Computed values

According to DFT-r2SCAN, a defect pair of W replacing Hf and Sc replacing Hf in monoclinic HZO (HfZrO₄) in Pc (ordered arrangement of the alloy atoms) has an association energy (> 0 is attractive) for (Sc_{Hf}-W_{Hf})²⁺ from Sc_{Hf}⁰ + W_{Hf}²⁺ of 0.16 eV, an association energy (> 0 is attractive) for (Sc_{Hf}-W_{Hf})⁺ from Sc_{Hf}⁻ + W_{Hf}²⁺ of 0.41 eV, an association energy (> 0 is attractive) for (Sc_{Hf}-W_{Hf})⁰ from Sc_{Hf}⁻ + W_{Hf}⁺ of 0.22 eV, an association energy (> 0 is attractive) for (Sc_{Hf}-W_{Hf})⁻ from Sc_{Hf}⁻ + W_{Hf}⁰ of 0.03 eV and an association energy (> 0 is attractive) for (Sc_{Hf}-W_{Hf})²⁻ from Sc_{Hf}⁻ + W_{Hf}⁻ of -0.07 eV.

According to PBE0, Ga on Al's site next to N on O's site in alpha-Al2O3 in R-3c (remark: Ga_Al–N_O(+4) may not be converged; N_O(+4) may not be converged) has an association energy (> 0 is attractive) for (Ga_{Al}-N_{O})⁴⁺ from Ga_{Al}⁰ + N_{O}⁴⁺ of 0.30 eV.

At the DFT-HSE06 level, a defect pair of N replacing O and Mg replacing Hf in baddeleyite-type hafnia (remark: Mg_Hf–N_O(+3) has rearranged away from the named sites; the host may rearrange around N_O(+3)) shows an association energy (> 0 is attractive) for (Mg_{Hf}-N_{O})³⁺ from Mg_{Hf}⁰ + N_{O}³⁺ of 3.32 eV.

According to DFT-r2SCAN, a defect pair of a missing W atom and Mo replacing W in 2H-tungsten disulphide (remark: Mo_W–v_W(-3) may not be converged; v_W(-3) may not be converged) has an association energy (> 0 is attractive) for (Mo_{W}-v_{W})³⁻ from Mo_{W}⁰ + v_{W}³⁻ of 0.03 eV.

At the DFT-r2SCAN level, a defect pair of Mg replacing Sc and Al replacing Sc in bixbyite scandia shows an association energy (> 0 is attractive) for (Al_{Sc}-Mg_{Sc})⁻ from Al_{Sc}⁰ + Mg_{Sc}⁻ of -0.08 eV.

At the DFT-r2SCAN level, Pt on Si's site next to interstitial C in diamond cubic Si in Fd-3m (remark: Pt_Si–C_i(0) can rearrange into a lower defect; the host may rearrange around Pt_Si–C_i(0); Pt_Si–C_i can rearrange into a lower defect) shows an association energy (> 0 is attractive) for (Pt_{Si}-Cᵢ)⁰ from Pt_{Si}⁰ + Cᵢ⁰ of 1.52 eV.

According to DFT-HSE06, a defect pair of Sr replacing Zr and La replacing Zr in baddeleyite (zirconium dioxide) has an association energy (> 0 is attractive) for (La_{Zr}-Sr_{Zr})³⁻ from La_{Zr}⁻ + Sr_{Zr}²⁻ of -0.18 eV.

According to PBE0, a defect pair of N replacing O and Ge replacing Ga in β-gallium(III) oxide has an association energy (> 0 is attractive) for (Ge_{Ga}-N_{O})²⁺ from Ge_{Ga}⁺ + N_{O}⁺ of -0.43 eV, an association energy (> 0 is attractive) for (Ge_{Ga}-N_{O})⁺ from Ge_{Ga}⁺ + N_{O}⁰ of 0.12 eV and an association energy (> 0 is attractive) for (Ge_{Ga}-N_{O})⁰ from Ge_{Ga}⁺ + N_{O}⁻ of 0.83 eV.

At the DFT-r2SCAN level, a defect pair of N replacing O and F replacing O in zircon-type ZrSiO₄ shows an association energy (> 0 is attractive) for (F_{O}-N_{O})²⁺ from F_{O}⁺ + N_{O}⁺ of -0.24 eV, an association energy (> 0 is attractive) for (F_{O}-N_{O})⁺ from F_{O}⁺ + N_{O}⁰ of 0.21 eV and an association energy (> 0 is attractive) for (F_{O}-N_{O})⁰ from F_{O}⁺ + N_{O}⁻ of 0.61 eV.

At the DFT-HSE06 level, a defect pair of Mg replacing Zn and Li replacing Zn in B4 zinc(II) oxide (remark: Li_Zn probably holds its hole too weakly here) shows an association energy (> 0 is attractive) for EF at midgap of -0.01 eV and an association energy (> 0 is attractive) for EF at the CBM of -0.01 eV.

According to DFT-HSE06, a defect pair of P replacing Si and F replacing O in orthorhombic disilicon dinitride oxide (Si₂N₂O) in Cmc2₁ (remark: the host may rearrange around F_O(0)) has an association energy (> 0 is attractive) for neutral pair from neutral constituents of 4.32 eV.

At the DFT-r2SCAN level, C on Si's site next to interstitial K in α-quartz SiO2 in P3221 (remark: the host may rearrange around C_Si–K_i(-1); the host may rearrange around K_i(-1)) shows an association energy (> 0 is attractive) for (C_{Si}-Kᵢ)⁻ from C_{Si}⁰ + Kᵢ⁻ of 2.46 eV.